Simulation summary

1. diffusion of the Ti vacancy along the Σ3 (111)[1-10] symmetric tilt grain boundary in rock-salt TiN: DFT (r2SCAN) (remark: not checked against measurements) migration barrier along [1-10] 3.26 eV, migration barrier along [11-2] 3.26 eV, minimum migration barrier over directions, relative to the bulk value -0.61 eV, migration barrier in the easiest direction minus the bulk's, plus the segregation energy -0.50 eV
2. Nb₂N (space group P-31m), Pd diffusion by exchange with a vacancy, on Nb's site, paired with a vacancy of Nb: PBEsol on r2SCAN geometries (remark: not checked against measurements; activation energies built on it missed their lab check) barrier to migration parallel to the (001) plane 3.12 eV, upper bound on the 3D migration barrier 3.22 eV, highest saddle-point energy for solute jumps, relative to the most stable solute–vacancy pair 1.05 eV
3. HfN (space group Fm-3m), Nb diffusion by exchange with a vacancy, on Hf's site, paired with a vacancy of Hf: DFT (r2SCAN) (remark: not checked against measurements; activation energies built on it missed their lab check) barrier to long-range 3D migration 4.56 eV, highest saddle-point energy for solute jumps, relative to the most stable solute–vacancy pair 4.56 eV
4. diffusion of the pair of substitutional Mo and a vacancy on Ti sites in bulk C54 TiSi2: DFT (r2SCAN) (remark: not checked against measurements) E_m 5.25 eV
5. CoSi₂ (space group Fm-3m), Re diffusing interstitially: DFT (r2SCAN) (remark: not checked against measurements) barrier to long-range 3D migration 2.99 eV, solution energy at the highest saddle point, relative to bulk Re 3.52 eV
6. diffusion of the pair of substitutional Cu and a vacancy on Rh sites in bulk CsCl-type RhAl: DFT (PBEsol) (remark: not checked against measurements) E_m 3.48 eV
7. rutile SnO₂, Ar diffusing interstitially, path: the lowest for long-range travel along one line, charge 0: DFT (r2SCAN) (remark: not checked against measurements) migration energy 0.25 eV, migration volume (positive if pressure raises the barrier) 1.2 Å3, dE_m/dε for in-plane biaxial strain, (001) plane (ε > 0 in tension) -26 meV/%, min. dE_m/dε over orientations (uniaxial stress ∥ [100], tensile ε > 0) -9 meV/%, maximum strain derivative of the migration barrier over orientations, uniaxial stress along [100] (tensile strain positive) -1 meV/%
8. W (space group Pm-3n), K diffusion by exchange with a vacancy, on W's site, paired with a vacancy of W: PBEsol on r2SCAN geometries (remark: not checked against measurements) migration energy along [010] 4.71 eV, upper bound on the 3D migration barrier 5.15 eV, highest saddle-point energy for solute jumps, relative to the most stable solute–vacancy pair 4.71 eV, solute–vacancy binding energy (positive = attractive) 3.08 eV
9. MoN (space group Pnma), In diffusion by exchange with a vacancy, on Mo's site, paired with a vacancy of Mo, axes b < c < a: DFT (r2SCAN) (remark: not checked against measurements; the perfect host can distort, which makes this less sure; a structure wasn't relaxed in its final electronic state; activation energies built on it missed their lab check) migration energy along [010] 3.25 eV, upper-bound migration barrier for diffusion in the (100) plane 3.59 eV, upper bound on the 3D migration barrier 3.73 eV, highest saddle-point energy for solute jumps, relative to the most stable solute–vacancy pair 0.56 eV
10. Hf (space group P6₃/mmc), Ni diffusing interstitially: DFT (r2SCAN) (remark: not checked against measurements; a lower path may be missing; activation energies built on it missed their lab check) migration energy along [001] 0.27 eV, upper bound on the 3D migration barrier 0.40 eV
11. diffusion of the substitutional W–Ni-vacancy pair along the Σ3 (112)[1-10] STGB of CsCl-type NiAl: RPBE (remark: not checked against measurements; a path might leave an antisite behind; may depend on the cell's width; a lower path may exist) migration barrier along [11-1] 2.65 eV, minimum migration barrier over directions, relative to the bulk value 0.12 eV, migration barrier in the easiest direction minus the bulk's, plus the segregation energy -0.33 eV
12. TaB₂ (space group P6/mmm), Si diffusing interstitially: DFT (r2SCAN) (remark: not checked against measurements; the ideal crystal is unstable in this method; a lower path may be missing) barrier to migration parallel to the (001) plane 3.71 eV, upper bound on the 3D migration barrier 3.90 eV, solution energy at the highest saddle point, relative to bulk Si 11.67 eV, diffusion barrier between interstitial sites, excluding paths that rest on a host atom's site 0.50 eV
13. sphalerite (ZnS), Cl diffusing interstitially, path: the lowest for long-range travel, charge -1: hybrid DFT (HSE06) (remark: not checked against measurements) migration energy 0.43 eV, migration volume (positive if pressure raises the barrier) -5.1 Å3, strain derivative of the migration barrier for biaxial strain in the (001) plane (tensile positive), minimum over orientations 18 meV/%, maximum ∂E_m/∂ε_biax over orientations, (001) plane, tensile strain positive 24 meV/%, min. dE_m/dε over orientations (uniaxial stress ∥ [110], tensile ε > 0) -66 meV/%, maximum strain derivative of the migration barrier over orientations, uniaxial stress along [110] (tensile strain positive) 90 meV/%
14. V2N (space group P-31m), Mg migration by the interstitial mechanism: optB86b-vdW on r2SCAN geometries (remark: not checked against measurements) barrier to long-range 3D migration 0.95 eV, solution energy at the highest saddle point, relative to bulk Mg 7.41 eV, energy of the true interstitial relative to the lowest-energy configuration, in which it occupies a host site 0.21 eV, diffusion barrier between interstitial sites, excluding paths that rest on a host atom's site 0.74 eV
15. NbN (space group P-6m2), Os diffusion by exchange with a vacancy, on N's site, paired with a vacancy of N: DFT (r2SCAN) (remark: not checked against measurements; activation energies built on it missed their lab check) barrier to migration parallel to the (001) plane 3.48 eV, upper bound on the 3D migration barrier 4.61 eV, highest saddle-point energy for solute jumps, relative to the most stable solute–vacancy pair 2.38 eV
16. Ni2Si (space group Pnma), Pt migration by the vacancy mechanism, on Ni's site, paired with a vacancy of Ni, axes b < a < c: PBEsol on r2SCAN geometries (remark: not checked against measurements; activation energies built on it missed their lab check) migration energy along [010] 1.38 eV, upper-bound migration barrier for diffusion in the (100) plane 1.38 eV, upper bound on the 3D migration barrier 1.84 eV, highest saddle-point energy for solute jumps, relative to the most stable solute–vacancy pair 1.10 eV